DFT results

Calculations on Pt4NiCu5 (space group P4/mmm) (on the lattice of Pt4AuCu5) with PBEsol+DMFT yield a largest lasting moment of a d shell in the paramagnet of 0.503 μB, a largest instantaneous moment of a d shell of 1.012 μB and a mass enhancement of the quasiparticles of 1.225.
With PBEsol+DMFT, we obtain for C<sub>4</sub>Cl<sub>3</sub>CoO<sub>4</sub>Si (space group No. 146) a largest lasting moment of a d shell in the paramagnet of 0.000 μB and a largest instantaneous moment of a d shell of 1.281 μB.
With PBEsol+DMFT, we obtain for NbCo<sub>3</sub>Ti<sub>2</sub> (space group No. 123) a largest lasting moment of a d shell in the paramagnet of 0.256 μB, a largest instantaneous moment of a d shell of 1.749 μB and a mass enhancement of the quasiparticles of 1.427.
Calculations on VMoS<sub>2</sub>Te<sub>2</sub> (space group No. 160) (in the WMoS<sub>2</sub>Te<sub>2</sub> lattice) with PBEsol+DMFT yield a largest lasting moment of a d shell in the paramagnet of 0.669 μB, a largest instantaneous moment of a d shell of 1.930 μB and a mass enhancement of the quasiparticles of 1.631.
With PBEsol+DMFT, we obtain for iron disilicide (space group No. 225) (+1% (111) biaxial strain) a largest lasting moment of a d shell in the paramagnet of 0.299 μB, a largest instantaneous moment of a d shell of 1.604 μB and a mass enhancement of the quasiparticles of 1.341.
With PBEsol+DMFT, we obtain for CoAu<sub>2</sub>Ga<sub>2</sub> (space group No. 156) a largest lasting moment of a d shell in the paramagnet of 0.439 μB, a largest instantaneous moment of a d shell of 1.446 μB and a mass enhancement of the quasiparticles of 1.503.
Calculations on chromium diarsenide (space group No. 205) with PBEsol+DMFT yield a largest lasting moment of a d shell in the paramagnet of 3.233 μB and a largest instantaneous moment of a d shell of 3.470 μB.
With PBEsol+DMFT, we obtain for Mg4RhHg2Ag (space group R-3m) a largest lasting moment of a d shell in the paramagnet of 0.054 μB, a largest instantaneous moment of a d shell of 0.928 μB and a mass enhancement of the quasiparticles of 1.041.
With PBEsol+DMFT, we obtain for CdCoAl4O8 (space group F-43m) a largest lasting moment of a d shell in the paramagnet of 2.879 μB and a largest instantaneous moment of a d shell of 2.900 μB.
With PBEsol+DMFT, we obtain for MnNi<sub>2</sub> (space group No. 11) (-3% axial strain in the [100] direction) a largest lasting moment of a d shell in the paramagnet of 2.824 μB and a largest instantaneous moment of a d shell of 3.188 μB.
Calculations on NbCo<sub>8</sub> (space group No. 139) with PBEsol+DMFT yield a largest lasting moment of a d shell in the paramagnet of 0.617 μB, a largest instantaneous moment of a d shell of 1.738 μB and a mass enhancement of the quasiparticles of 2.016.
Calculations on Pd<sub>3</sub>Au (space group No. 65) with PBEsol+DMFT yield a largest lasting moment of a d shell in the paramagnet of 0.123 μB, a largest instantaneous moment of a d shell of 0.698 μB and a mass enhancement of the quasiparticles of 1.213.
With PBEsol+DMFT, we obtain for Au<sub>3</sub>VO<sub>4</sub> (space group No. 121) a largest lasting moment of a d shell in the paramagnet of 0.025 μB, a largest instantaneous moment of a d shell of 1.521 μB and a mass enhancement of the quasiparticles of 1.004.
With PBEsol+DMFT, we obtain for TiCo<sub>5</sub>Pt<sub>4</sub> (space group No. 123) (in the TiCo<sub>5</sub>Al<sub>4</sub> lattice) a largest lasting moment of a d shell in the paramagnet of 1.153 μB, a largest instantaneous moment of a d shell of 1.712 μB and a mass enhancement of the quasiparticles of 2.332.
Calculations on Sc5TiZn6 (space group Immm) with PBEsol+DMFT (remark: doubtful: the result may owe much to the strain of another method's geometry) yield a largest lasting moment of a d shell in the paramagnet of 0.892 μB, a largest instantaneous moment of a d shell of 1.904 μB and a mass enhancement of the quasiparticles of 1.263.
With PBEsol+DMFT, we obtain for Ta3Nb2CrC6 (space group P3m1) (-1.5% uniaxial strain along [1-100]) a largest lasting moment of a d shell in the paramagnet of 1.295 μB, a largest instantaneous moment of a d shell of 2.220 μB and a mass enhancement of the quasiparticles of 2.303.
With PBEsol+DMFT, we obtain for Nb2MnIn (space group P4/mmm) (-1.5% biaxial strain in the (001) plane, other dimensions held) a largest lasting moment of a d shell in the paramagnet of 0.282 μB, a largest instantaneous moment of a d shell of 1.876 μB and a mass enhancement of the quasiparticles of 1.247.
With PBEsol+DMFT, we obtain for VSn3Se8 (space group P-3m1) a largest lasting moment of a d shell in the paramagnet of 1.460 μB, a largest instantaneous moment of a d shell of 2.161 μB and a mass enhancement of the quasiparticles of 2.439.
With PBEsol+DMFT, we obtain for Mn<sub>5</sub>ZnGa<sub>4</sub> (space group No. 123) (+2.4% (001) biaxial strain, out-of-plane dimension fixed) a largest lasting moment of a d shell in the paramagnet of 2.869 μB and a largest instantaneous moment of a d shell of 3.170 μB.
With PBEsol+DMFT, we obtain for Pt<sub>2</sub>PdMn<sub>3</sub> (space group No. 156) (remark: not the ground state) a largest lasting moment of a d shell in the paramagnet of 3.913 μB and a largest instantaneous moment of a d shell of 4.013 μB.
With PBEsol+DMFT, we obtain for Sr<sub>2</sub>RuS<sub>4</sub> (space group No. 139) a largest lasting moment of a d shell in the paramagnet of 0.415 μB, a largest instantaneous moment of a d shell of 1.560 μB and a mass enhancement of the quasiparticles of 1.312.
With PBEsol+DMFT, we obtain for CrIr<sub>2</sub>Ni<sub>9</sub> (space group No. 123) a largest lasting moment of a d shell in the paramagnet of 3.339 μB and a largest instantaneous moment of a d shell of 3.642 μB.
Calculations on Rh<sub>4</sub>Fe (space group No. 166) with PBEsol+DMFT yield a largest lasting moment of a d shell in the paramagnet of 2.200 μB and a largest instantaneous moment of a d shell of 2.643 μB.
With PBEsol+DMFT, we obtain for Mg<sub>2</sub>Zr<sub>2</sub>Mn (space group No. 139) (-2% axial strain in the [110] direction) a largest lasting moment of a d shell in the paramagnet of 0.249 μB, a largest instantaneous moment of a d shell of 1.862 μB and a mass enhancement of the quasiparticles of 1.109.